* rhombohedral Hf₆NO (R3̄, No. 148), pressurized to 1.5 GPa: hybrid DFT (HSE06) V/N 17 Å^3/atom
* monoclinic C₁₈H₈N₄Se₂ (C2/m, No. 12), pressurized to 1 GPa: HSE06+D3(BJ) theoretical bandgap 0.0 eV
* hexagonal GeC (germanium carbide) (P6₃/mmc, No. 194), uniaxial [0001] strain of -3.6%, laterally clamped: HSEsol theoretical bandgap 0.7 eV
* monoclinic Ca₂Ag₂AlSn₃ (Cm, No. 8), pressurized to 0.5 GPa: DFT-PBEsol Debye temperature derived from elastic moduli 223.0 K
* tetragonal Al₃B₂As₅ (I4̄m2, No. 119): SCAN theoretical direct band gap 0.831 eV
* hexagonal Ti₄AlC₂Te (P6̄m2, No. 187): PET-OMAD-S (machine-learned potential) bulk modulus B 134 GPa
* rhombohedral CdGaBiTe (R3m, No. 160): DFT-PBEsol V/N 33 Å^3/atom
* rhombohedral ordered Al₀.₅In₀.₅S (R3̄m, No. 166): hybrid DFT (HSE06) electronic density of states near the Fermi level (within about 0.2 eV) 0.029 states/eV per atom
* tetragonal SrYF₅ (P4/mmm, No. 123): DFT-PBEsol V/N 13 Å^3/atom
* tetragonal BaLiPt (P4/nmm, No. 129): DFT (LDA) (remark: doubtful) electronic density of states near the Fermi level (within about 0.2 eV) 0.467 states/eV per atom
* cubic RaSrCaFeO₆ (F4̄3m, No. 216): DFT-PBEsol minimum optical phonon frequency ω_min at the Γ point (imaginary modes negative) -47.66 1/cm
* monoclinic Mg₂Ni₂Ga₃ (C2/m, No. 12): DFT-PBEsol V/N 15 Å^3/atom
* B19 WIr (Pmma, No. 51), [001] axis strained uniaxially by +1.2%: DFT (r2SCAN) electronic density of states near the Fermi level (within about 0.2 eV) 0.622 states/eV per atom, strain energy 3.391 meV/atom, applied uniaxial stress (σ > 0 for tension) 5.927 GPa
* cubic ZrFe₂Sn (Fm3̄m, No. 225): DFT-PBEsol bulk modulus B 190 GPa
* tetragonal ordered CsEuP₀.₅As₀.₅ (P4mm, No. 99): MGGAC magnetic moment 2.3 μ_B/atom
* HgMg3S4 (R3m): AM05 harmonic mean of the directional hole effective masses 0.466 mₑ
* orthorhombic Mg₂MnSe₃ (Imm2, No. 44), pressurized to 4 GPa: DFT-PBEsol V/N 24 Å^3/atom
* monoclinic ordered Mg₀.₂₅Zn₀.₇₅Se (Cm, No. 8): PBEsol+D3(BJ) (remark: doubtful: it includes the strain energy of another functional's geometry) enthalpy of formation -0.7 eV atom⁻¹
* Li4CdN2 (C2/m): DFT (r2SCAN) (remark: doubtful) electron band mass 0.61 mₑ
* tetragonal UIr₂Si₂ (P4/nmm, No. 129): DFT (LDA) (remark: not the ground state) magnetic moment 0.2 μ_B/atom
* rhombohedral Sc₂YS (R3̄m, No. 166): SCAN electronic density of states near the Fermi level (within about 0.2 eV) 1.226 states/eV per atom, avg. Fermi velocity vF 1.715 10⁵ m/s
* MgSn3C4N8 (R-3m): hybrid DFT (HSE06) theoretical bandgap 1.4 eV
* tetragonal ordered Sr₀.₅Ca₀.₅Te₂ (P4/nbm, No. 125), uniaxial [110] strain of +1.6%, laterally clamped: hybrid DFT (HSE06) theoretical bandgap 0.7 eV
* tetragonal Pb₄SnS₃Se₂ (I4/mmm, No. 139): DFT (r2SCAN) theoretical direct band gap 0.362 eV
* monoclinic Y₆As₅S (C2/m, No. 12), (001) biaxial strain, ε = +3%: LAK electronic density of states near the Fermi level (within about 0.4 eV) 0.173 states/eV per atom
* monoclinic NaSr₂Fe₂N₃ (C2/c, No. 15), [100] axis strained uniaxially by -3%: hybrid DFT (HSE06) theoretical direct band gap 1.795 eV, highest spin magnetic moment among all atomic sites 3.058 Bohr magnetons
* cubic V₆GaPt (Pm3̄, No. 200): DFT (r2SCAN) V/N 14 Å^3/atom
* Ba2LaRuO6 (P-1): HLE17 magnetic moment 0.3 μ_B/atom
* Ge4P5N3 (R3): PET-OMat-S (machine-learned potential) minimum optical phonon frequency ω_min at the Γ point (imaginary modes negative) 64.58 1/cm
* orthorhombic ordered Sn₀.₅Si₀.₅C (Pmm2, No. 25): r²SCAN+rVV10 a-axis lattice constant 2.616 Å, b-axis lattice constant 3.090 Å, c-axis length 7.497 Å, D_calc 4.681 g/cm3, nearest-neighbor distance averaged over all atoms 1.840 Å
* cubic ordered Sc₀.₂₅In₀.₇₅N (Pm3̄m, No. 221): MS2 V/N 12 Å^3/atom
* orthorhombic Ti₃Ni₄Ge₄ (Immm, No. 71), (001) biaxial strain, ε = +0.5%: vdW-DF3-opt1 V/N 14 Å^3/atom